Calculated properties

According to revTPSS, Rb2 S1 Se3 Sr1 Zn2 in Cm (remark: doubtful: it includes the strain energy of another functional's geometry) has a mixing energy relative to Rb$_2$SrZn$_2$S$_4$ and Rb$_2$SrZn$_2$Se$_4$ in the C2/m structure of 8.520 meV/atom.
According to PBEsol+DMFT, MoP in P3m1 has a largest screened d-shell local moment in the paramagnetic phase of 0.081 Bohr magnetons and an instantaneous d-shell moment (maximum over sites) of 1.720 Bohr magnetons.
At the EAM (force field) level, Ti3MoAlCo in Amm2 shows a mean atomic volume of 16.2 A^3/atom.
According to B1WC, Cu1 O7 P2 Zn1 in C2/c has a theoretical bandgap of 2.71 eV.
According to DFT (r2SCAN), Mg6S5Se in C2/m (remark: doubtful) has an effective mass of electrons of 0.34 m0.
At the DFT (r2SCAN) level, the (101) surface of MoSi2-type Au2Al in I4/mmm (9.3 Å film) shows a D(E) averaged from about 0.2 eV below to about 0.2 eV above E$_F$ of 0.324 states/eV per atom.
According to rVV10, an oxygen dopant on a fluorine site (OF) (site 4 of 6) in Ag1 F12 Ta2 in P-1 (site fraction 1/24) has a substitution energy of 2.61 eV.
According to HISS, a (11-20)-oriented surface of Al3 As3 In1 P1 in P3m1 (t$_{film}$ = 10.1 Å) has an IP of 5.90 eV.
According to SCAN, Co1 Ga2 Ni5 in I4/mmm has a D(E) averaged from about 0.4 eV below to about 0.4 eV above E$_F$ of 0.704 states/eV per atom, a spin polarisation of the electronic states near the Fermi level of -60.61 % and a maximum site-projected spin moment of 1.728 Bohr magnetons.
According to hybrid DFT (HSE06), Cd2 Hg3 S6 Zn1 in P3m1 has a theoretical widest band gap in the vicinity of the Fermi level of 1.138 eV and a theoretical occupied-unoccupied gap of 1.138 eV.
At the DFT (r2SCAN) level, CuAg3Cd2I8 in C2 shows a formation energy from the elements of -0.60 eV/atom.
According to DFT (PBEsol), Ni2BiSbO8 in Imm2 has a total magnetic moment per atom of 0.15 μB/atom.
According to PET-OMat-S (machine-learned potential), MnCd7As16 in C2 (far pair) has a pairwise interaction energy ΔE$_{int}$ (positive = repulsive) of -0.016 eV.
According to optB86b-vdW, Ag1 Y4 Zn1 in P4/mmm has a D(E) averaged from about 0.2 eV below to about 0.2 eV above E$_F$ of 1.421 states/eV per atom.
At the DFT (r2SCAN) level, Al8 Co1 Cu4 Rh3 in Imm2 shows a D(E) averaged from about 0.4 eV below to about 0.4 eV above E$_F$ of 0.121 states/eV per atom and a mixing energy relative to RhCuAl$_2$ and CoCuAl$_2$ in the Cmme structure of 4.652 meV/atom.
At the r²SCAN+D4 level, the (11-20) surface of CdZn3Se2Te2 in R3m (8.4 Å film) shows an E$_{vac}$ − E$_{CBM}$ of 3.61 eV.